Simulation summary

rev-vdW-DF2//r2SCAN+rVV10 run on a-HfO2 with an OH site density of 6.7 sites/nm², reaction Hf(NEtMe)4 → Hf(NEtMe)3* + NEtMe* (Hf(NEtMe)4 = tetrakis(ethylmethylamido)hafnium), lateral cell area: 1.19 nm² (remark: r2SCAN+rVV10 missed its lab check on barriers; one patch of a glass that a learned potential made) finished: transition-state energy (relative to the separated reactants) = -0.39 eV
transition-state theory on optB88-vdW//r2SCAN+rVV10 run on clean (111) surface of copper, tris(tert-butoxy)(hydroxy)silane adsorbed, 1.48 nm² supercell, gas pressure 10 Pa (remark: not checked against measurements) finished: log10 of the equilibrium fractional coverage by the intact molecule, ignoring reactions (250 °C) = -2.9
r2SCAN+rVV10 run on β-Si3N4(0001) with 6.0 OH and 6.0 NH per nm², reaction O-[C4H12NSi]* + MoCl5 → O-MoCl4* + [C4H12NSi]Cl at a full inhibitor layer of bis(dimethylamino)dimethylsilane (bound by SiMe2(NMe2)2 + H* → SiC4H12N* + C2H7N; 2.0 per nm²), 1.50 nm² cell (remark: an unconfirmed saddle; the slab has a lower form) finished: reacting Si-Cl distance at the transition state = 2.29 Å, reacting Mo-O distance at the transition state = 2.28 Å, reacting Si-O distance at the transition state = 2.28 Å, reacting Mo-Cl distance at the transition state = 2.54 Å
transition-state theory on HSE06-D3(BJ)//r2SCAN+rVV10 run on H-terminated Ge(100)-(2×1), one H per surface dimer atom, reaction MoO2Cl2 → MoO2Cl* + Cl*, 1.28 nm² supercell, gas pressure 10 Pa (remark: r2SCAN+rVV10 missed its lab check on sticking probabilities; a lower path may exist; with estimated vibrations) finished: log10 of the rate constant of the reaction from the adsorbed state in s⁻¹ (250 °C) = -5.0
transition-state theory on optB88-vdW//r2SCAN+rVV10 run on a-Al2O3 with an OH site density of 7.2 sites/nm², reaction O-H* + ZnEt2 → O-ZnEt* + C2H6 (ZnEt2 = diethylzinc) at a full inhibitor layer of (dimethylamino)trimethylsilane (bound by SiMe3(NMe2) + H* → SiC3H9* + C2H7N; 2.7 per nm²), less one molecule per cell,, 1.11 nm² supercell, gas pressure 10 Pa (remark: not checked against measurements; one patch of a glass that a learned potential made; the slab has a lower form; with estimated vibrations) finished: Arrhenius activation energy of the reaction from the adsorbed state (250 °C) = 0.44 eV, log10 of the rate constant of the reaction from the adsorbed state in s⁻¹ (250 °C) = 8.9, log10 of the reverse rate constant in s⁻¹ (250 °C) = -5.4, Arrhenius activation energy of desorption of the gaseous product (250 °C) = 0.44 eV, log10 of the rate constant of desorption of the gaseous product in s⁻¹ (250 °C) = 10.7, log10 of the reaction probability per collision (250 °C) = 0.0
transition-state theory on r2SCAN+rVV10 run on bare W(110), WOCl4 adsorbed on a full inhibitor layer of (dimethylamino)trimethylsilane (bound by SiMe3(NMe2) → SiC5H14N* + ½ H2; 2.0 per nm²), less one molecule per cell,, 1.48 nm² cell (remark: not checked against measurements; with estimated vibrations) finished: Arrhenius activation energy of molecular desorption (400 °C) = 4.67 eV, log10 of the prefactor of molecular desorption in s⁻¹ (400 °C) = 17.7, log10 of the rate constant of molecular desorption in s⁻¹ (250 °C) = -27.3, log10 of the rate constant of molecular desorption in s⁻¹ (400 °C) = -17.2, log10 of the rate constant of molecular desorption in s⁻¹ (550 °C) = -10.9
transition-state theory on rev-vdW-DF2//r2SCAN+rVV10 run on bare Ru(0001), tris(tert-butoxy)(hydroxy)silane adsorbed on a full inhibitor layer of (dimethylamino)trimethylsilane (bound by SiMe3(NMe2) → SiC5H14N* + ½ H2; 1.9 per nm²), less one molecule per cell,, 1.57 nm² cell (remark: not checked against measurements; with estimated vibrations) finished: Arrhenius activation energy of molecular desorption (250 °C) = 0.78 eV, log10 of the rate constant of molecular desorption in s⁻¹ (150 °C) = 10.4, log10 of the rate constant of molecular desorption in s⁻¹ (250 °C) = 12.2
rev-vdW-DF2//r2SCAN+rVV10 run on Si(110), with one H on each top Si atom, reaction MoCl5 → MoCl5* (in which the surface's Si-Si bond parts), 1.25 nm² cell (remark: r2SCAN+rVV10 missed its lab check on barriers) finished: activation barrier (from the adsorbed state) = 0.66 eV, transition-state energy (relative to the separated reactants) = 0.18 eV
transition-state theory on optB88-vdW//r2SCAN+rVV10 run on SiC (4H polytype, (0001) surface, one OH bound to each top Si), methoxo(methyl)bis(methylcyclopentadienyl)hafnium adsorbed, 0.98 nm² supercell, gas pressure 10 Pa (remark: not checked against measurements; on the hexagonally stacked one of this polytype's two terraces) finished: log10 of the equilibrium fractional coverage by the intact molecule, ignoring reactions (250 °C) = -5.8
transition-state theory on optB88-vdW//r2SCAN+rVV10 run on (0001) surface of wurtzite CoO bearing 5.7 bridging OH groups per square nanometre, representing cobalt native oxide, reaction Ru(tmm)(CO)3 → C7H5O3Ru* + H* (by C-H scission, and then H2O leaves to the gas; Ru(tmm)(CO)3 = tricarbonyl(trimethylenemethane)ruthenium) at a full inhibitor layer of aniline (bound by aniline + OH* → C6H6N* + H2O; 3.6 per nm²), less one molecule per cell,, 1.40 nm² supercell, gas pressure 10 Pa (remark: not checked against measurements; an unconfirmed saddle; other bonds change too; this method nearly closes the oxide's gap; with estimated vibrations) finished: log10 of the reverse rate constant in s⁻¹ (250 °C) = 11.8
r2SCAN+rVV10 run on SiOCH, modeled as methylated amorphous SiO2 with 2.8 Si-CH3 and 1.4 OH per nm², reaction O-H* + Co(iPr-amd)2 → O-Co(iPr-amd)* + HiPr-amd (Co(iPr-amd)2 = bis(N,N'-diisopropylacetamidinato)cobalt), lateral cell area: 1.45 nm² (remark: one patch of a glass that a learned potential made; the slab may have a lower form) finished: Bader charge of the reacting O atom at the transition state = -1.54 e, Bader charge of the reacting H atom at the transition state = 0.62 e, Bader charge of the reacting Co atom at the transition state = 1.23 e
transition-state theory on rev-vdW-DF2//r2SCAN+rVV10 run on amorphous WO3 surface bearing 4.1 OH groups per square nanometer, a model of the native oxide on W metal, reaction Mo(NMe2)4 → Mo(NMe2)3* + NMe2* (Mo(NMe2)4 = tetrakis(dimethylamido)molybdenum), 1.46 nm² supercell, gas pressure 10 Pa (remark: this method missed its lab check on sticking probabilities; from a constrained structure, not a true saddle; its electronic state is in doubt; one patch of a glass that a learned potential made; with estimated vibrations) finished: log10 of the rate constant of the reaction from the adsorbed state in s⁻¹ (250 °C) = 10.3
transition-state theory on r2SCAN+rVV10 run on bare TiN(100) surface, RuO4 adsorbed on a full inhibitor layer of diethyl sulfide (bound by Et2S → C2H5S* + C2H5*; 2.2 per nm²), 1.78 nm² supercell, gas pressure 10 Pa (remark: not checked against measurements; its electronic state is in doubt; with estimated vibrations) finished: log10 of the equilibrium fractional coverage by the intact molecule, ignoring reactions (250 °C) = 0.0
transition-state theory on optB88-vdW//r2SCAN+rVV10 run on a-Ta2O5 with an OH site density of 4.7 sites/nm², reaction C2H5O* + H2O → EtOH + OH* at a full inhibitor layer of ethanol (bound by EtOH + OH* → C2H5O* + H2O; 4.7 per nm²), 1.27 nm² supercell, gas pressure 10 Pa (remark: r2SCAN+rVV10 missed its lab check on layers' densities and losses; one patch of a glass that a learned potential made; the loss may only thin the layer; the slab has a lower form) finished: log10 of the net rate per site in s⁻¹, ignoring competing reactions (150 °C) = 0.7, log10 of the net rate per site in s⁻¹, ignoring competing reactions (250 °C) = 0.9, log10 of the net rate per site in s⁻¹, ignoring competing reactions (350 °C) = 0.9, log10 of the net rate per site in s⁻¹, ignoring competing reactions (450 °C) = 0.9
transition-state theory on rev-vdW-DF2//r2SCAN+rVV10 run on Si0.5Ge0.5(100)-(2×1), with one H on each dimer atom, reaction Si-H* + Hf(NEtMe)4 → Si-NEtMe* + HfH(NEtMe)3 (Hf(NEtMe)4 = tetrakis(ethylmethylamido)hafnium), 1.22 nm² cell, gas at 10 Pa (remark: this method missed its lab check on sticking probabilities; a lower path may exist; crowded by its periodic images; one random arrangement of the alloy; with estimated vibrations) finished: log10 of the net rate per site in s⁻¹, ignoring competing reactions (150 °C) = -5.2, log10 of the net rate per site in s⁻¹, ignoring competing reactions (250 °C) = -4.7, log10 of the net rate per site in s⁻¹, ignoring competing reactions (350 °C) = -4.4, log10 of the net rate per site in s⁻¹, ignoring competing reactions (450 °C) = -4.1
optB88-vdW//r2SCAN+rVV10 run on clean (111) surface of rhodium, reaction Hf(NMe2)4 → C8H23HfN4* + H* (by C-H scission; Hf(NMe2)4 = tetrakis(dimethylamido)hafnium) at a full inhibitor layer of aniline (bound by aniline → C6H6N* + ½ H2; 3.0 per nm²), lateral cell area: 0.99 nm² (remark: not checked against measurements; a product has no bond to the surface, and might desorb; its electronic state is in doubt; r2SCAN+rVV10's magnetism here may be an artefact) finished: reaction energy (from the separated reactants to the adsorbed products) = -0.36 eV
transition-state theory on r2SCAN+rVV10 run on a-MoO3 with 4.1 OH/nm² (Mo native oxide model), reaction [C4H9O3P]H* + Ru(EtCp)2 → [C4H9O3P]Ru(EtCp)* + EtCpH (Ru(EtCp)2 = bis(ethylcyclopentadienyl)ruthenium) at a full inhibitor layer of butylphosphonic acid (bound by BuPO3H2 + OH* → PC4H10O3* + H2O; 3.4 per nm²), 1.46 nm² supercell, gas pressure 10 Pa (remark: not checked against measurements; its electronic state is in doubt; may be too low, as electrons probably enter the slab's coarsely sampled conduction band; one patch of a glass that a learned potential made; with estimated vibrations) finished: Arrhenius activation energy of the reaction from the adsorbed state (250 °C) = 2.40 eV, log10 of the prefactor of the reaction from the adsorbed state in s⁻¹ (250 °C) = 13.9, log10 of the rate constant of the reaction from the adsorbed state in s⁻¹ (250 °C) = -9.2, log10 of the forward rate per site in s⁻¹, ignoring the reverse reaction (250 °C) = -18.1
transition-state theory on HSE06-D3(BJ)//r2SCAN+rVV10 run on rutile SnO2(110) with 4.7 nm⁻² terminal OH and 4.7 nm⁻² bridging OH, reaction O-H* + RuCp2 → O-Ru(C5H5)* + CpH (RuCp2 = bis(cyclopentadienyl)ruthenium), 1.29 nm² supercell, gas pressure 10 Pa (remark: r2SCAN+rVV10 missed its lab check on sticking probabilities; an electron probably moves on adsorption; other bonds change too; sensitive to the slab's thickness) finished: log10 of the net rate per site in s⁻¹, ignoring competing reactions (150 °C) = -17.7, log10 of the net rate per site in s⁻¹, ignoring competing reactions (250 °C) = -13.4, log10 of the net rate per site in s⁻¹, ignoring competing reactions (350 °C) = -10.6, log10 of the net rate per site in s⁻¹, ignoring competing reactions (450 °C) = -8.7
rev-vdW-DF2//r2SCAN+rVV10 run on clean (110) surface of molybdenum, reaction CH3O3S* → CH3O2S* + O* at a full inhibitor layer of methanesulfonic acid (bound by MeSO3H → CH3SO3* + ½ H2; 5.9 per nm²), lateral cell area: 1.54 nm² (remark: r2SCAN+rVV10 missed its lab check on layers' densities and losses) finished: activation barrier = 1.11 eV
r2SCAN+rVV10 run on pristine C54-TiSi2(001), reaction C5H7O2* + H2O → Hacac + OH* at a full inhibitor layer of acetylacetone (enol) (bound by Hacac → C5H7O2* + H*; 2.6 per nm²), lateral cell area: 1.57 nm² (remark: this method missed its lab check on layers' densities and losses; includes a rearrangement of the surface; the slab has a lower form) finished: activation barrier (from the adsorbed state) = 0.60 eV
transition-state theory on rev-vdW-DF2//r2SCAN+rVV10 run on bare Ir(111), tetrakis(dimethylamido)hafnium adsorbed, 1.02 nm² cell, gas at 10 Pa (remark: this method missed its lab check on desorption) finished: log10 of the equilibrium fractional coverage by the intact molecule, ignoring reactions (250 °C) = 0.0